When the removal of one surface atom as H2O(g) on (1-102) surface of α-Al2O3 with 4.1 HF per nm² adsorbed on the clean surface (surface unit cell of 1.22 nm²) is calculated with RPBE//r²SCAN+rVV10 (remark: not checked against measurements; an upper bound), the ΔE_rem (minimum over sites found, any ligands supplied by the surface) is 1.77 eV.

We ran RPBE//r²SCAN+rVV10 on the removal of one surface atom as TaCl5(g) on cubic TaN(100), initially unterminated, after 5.2 N/nm² were exchanged for 3 Cl each (surface unit cell of 0.77 nm²) (remark: not checked against measurements; a rebuilt layer, which a real surface needn't reach; an upper bound; r2SCAN+rVV10's magnetism here may be an artefact; the slab may be too thin; the starting surface has a lower form) and found that its ΔE_rem (minimum over sites found, any ligands supplied by the surface) is 3.01 eV.

When the removal of one surface atom as H2O(g) on hydroxylated MgO(111) surface (13.1 bridging OH per nm²) after adsorption of 2.2 HCl per nm² (surface unit cell of 0.92 nm²) is calculated with r²SCAN+rVV10 (remark: not checked against measurements; an upper bound), the ΔE_rem (minimum over sites found, any ligands supplied by the surface) is 0.92 eV.

When the removal of one surface atom as TiCl4(g) on initially bare tetragonal SrTiO3(001), TiO2-ended, after adsorbing 5.0 HCl per nm² (1.21 nm² cell) is calculated with r²SCAN+rVV10 (remark: not checked against measurements; a rebuilt layer, which a real surface needn't reach; an upper bound), the ΔE_rem (minimum over sites found, any ligands supplied by the surface) is 5.79 eV.